Calculated properties

DFT (PBEsol) predicts that neutral antisite Ta on the Co sublattice (site 2 of 2) in TaCo6Al (P-6m2, No. 187) (vs. pure elements, 24 atoms/cell) has a defect formation energy of 0.15 eV.
DFT (PBEsol) predicts that neutral antisite Se on the S sublattice in Zn4SSeTe2 (Pmm2, No. 25) (vs. pure elements, 32 atoms/cell) has a defect formation energy of 0.17 eV.